First-principles data

Mg3Ir5B2 in P4/mbm was studied in DFT-PBE, where its density equals 13.01 g/cm³, its energy above competing phases equals -20 meV/atom, its cohesive energy equals 5.79 eV/atom and its states at Fermi level equals 0.37 per eV per atom.